Calculated properties

the ionizing collision of an electron with a free TaCl$_{2}$Br$_{3}$ molecule producing TaCl$_{2}$Br$_{2}$ + Br⁺ + 2e was studied in CCSD(T)//ωB97X-D3(BJ) (remark: not checked against measurements), where its thermochemical threshold energy at 0 K equals 14.52 eV.

Within r2SCAN-D4//ωB97X-D3(BJ), the gas-phase dissociative ionization e⁻ + TeH(OtBu) → TeH⁺ + OtBu + 2 e⁻ (remark: not checked against measurements) is found to have a thermochemical threshold energy at 0 K of 10.98 eV.